DFT results

[PET-MAD-S 1.6 (machine-learned potential)] LaAgTe (space group P4/nmm), -0.75% uniaxial strain along [100] (remark: without LO-TO splitting): top zone-centre optical mode = 135 cm-1